Calculated properties

r²SCAN+SOC gives ZrGa2 (P6/mmm, #191) (+3% shear strain between [0001] and [11-20]) (remark: doubtful) an average electron speed at the Fermi level of 4.683 10⁵ m/s.
HSE06 gives AuTaO3 (R-3c, #167) a mean atomic volume of 12.2 Å³/atom.
SG4 predicts that NbS2Cl2 (C2/m) (on the lattice of NbSe2Cl2) has a calculated Eg (direct) of 1.368 eV.
r2SCAN predicts that Hf3TiRh4Bi4 (P-43m) (remark: without LO-TO splitting) has an ω_max(Γ) of 211 cm⁻¹.
LDA gives Ca2PH (P-3m1) (remark: without LO-TO splitting) an ω_max(Γ) of 549 cm⁻¹.
r²SCAN+SOC predicts that TiNbW2N4 (Amm2) has an electronic density of states near the Fermi level (within about 0.2 eV) of 0.252 states/eV per atom.
PET-OMat-S (machine-learned potential) predicts that TiIrCo2 (P4/mmm) has a mean atomic volume of 12.5 Å³/atom.
WC predicts that Hf2VPd2 (I4/mmm, #139) has a total magnetic moment per atom of 0.53 μB/atom.
DD-RSH-CAM predicts that NaGaO2 (R-3m) has a calculated Eg (direct) of 7.185 eV.
PBEsol gives tungsten diphosphide (Cmc21, #36) (-1% biaxial strain in the (100) plane) a lowest ω_opt(Γ) (< 0 if imaginary) of 167.2 cm⁻¹.
B3PW91 predicts that ordered Sn0.125Si0.875 (Cm, #8) (+0.8% biaxial strain in the (001) plane) has a calculated band gap of 1.29 eV.
PBEsol predicts that potassium silanide (P21/m, #11) has a lowest ω_opt(Γ) (< 0 if imaginary) of 71.41 cm⁻¹, a mean electronic dielectric constant ε∞ of 4.343 and a zero-frequency electronic refractive index (directional average) of 2.084.